According to WC, the PtNiAl3 (11-20) surface (P3m1, No. 156) (6.2 Å thick film) has a work function Φ of 4.5 eV.

At the PBE level, a slab cut parallel to the (001) plane of CdO (~12 Å thick) (remark: doubtful) shows a work function Φ of 4.9 eV.